Computed values

Crystal; Symmetry; Functional; Result
ordered LuOI0.5Br0.5; Pmm2; rev-vdW-DF2; "density 6.72 g/cm³; energy above competing phases 48 meV/atom"
Y2MgRu2; I4/mmm; DFT (r2SCAN); "density 6.38 g/cm³; energy above competing phases 196 meV/atom; cohesive energy 4.60 eV/atom; states at Fermi level 0.53 per eV per atom"